{"compound": "GaNb4Se4S4", "space_group": "F-43m", "method": "r2SCAN", "average Bader volume of Ga [Å³]": 14.6, "average Bader volume of Nb [Å³]": 13.5, "average Bader volume of Se [Å³]": 27.2, "average Bader volume of S [Å³]": 25.3}
{"compound": "clinobarylite (BaBe2Si2O7)", "method": "r2SCAN", "average Bader volume of Ba [Å³]": 23.7, "average Bader volume of Be [Å³]": 1.4, "average Bader volume of Si [Å³]": 2.7, "average Bader volume of O [Å³]": 14.6}
{"compound": "RbHgPaCl6", "space_group": "P-31c", "method": "r2SCAN+rVV10", "average Bader volume of Rb [Å³]": 30.5, "average Bader volume of Hg [Å³]": 42.6, "average Bader volume of Pa [Å³]": 17.6, "average Bader volume of Cl [Å³]": 34.3}
{"compound": "RaPdO3", "space_group": "P63/mmc", "method": "r2SCAN", "average Bader volume of Ra [Å³]": 27.1, "average Bader volume of Pd [Å³]": 10.8, "average Bader volume of O [Å³]": 13.4}